DFT results

[HSE06@PBE] MoTe₂, atomically thin sheet, uniaxial strain of +1.6% in the sheet plane, transverse to the shortest primitive vector, no Poisson relaxation: calculated smallest direct gap = 1.666 eV
[DFT (PBE)] LiZn₃B (space group P6/mmm, hexagonal), 6 GPa (remark: doubtful): density of states within about 0.2 eV of the Fermi level = 0.237 states/eV per atom
[DFT (PBEsol)] MgCd₂HgTe₄ (space group Cm, monoclinic), [001] axis strained uniaxially by +2.4%: volume = 34.1 Å³ per atom
[DFT-LDA] D022 VNi3 (space group I4/mmm): density of states within about 0.2 eV of the Fermi level = 0.656 states/eV per atom, mean Fermi velocity = 2.751 10⁵ m/s
[SCAN] SnSiS₂Se₂, atomically thin sheet, biaxially strained in plane by -1.2% (remark: doubtful): electron affinity = 5.37 eV
[HSE06 hybrid DFT] Cu₂WS₄, atomically thin sheet, biaxially strained in plane by +1%: electron affinity = 4.15 eV
[rVV10] SbBN₂ (space group Pmma, orthorhombic) (remark: without LO-TO splitting): highest zone-center phonon = 1052 cm⁻¹
[DFT (PBEsol)] In₂Ga₃BN₆ (space group P3m1, trigonal): calculated band gap = 0.65 eV